| formula | case | method | remark | log10 of the rate constant from the adsorbed state in s⁻¹ at 250 °C |
|---|---|---|---|---|
| amorphous Al2O3 with 7.2 F per nm² | reaction aniline → NHPh* + H* (by N-H scission), 1.11 nm² cell, gas at 10 Pa | transition-state theory on HSE06-D3(BJ)//r²SCAN+rVV10 | r2SCAN+rVV10 missed its lab check on sticking probabilities; includes a rearrangement of the surface; one patch of a glass that a learned potential made; the slab has a lower form; with estimated vibrations | -5.0 |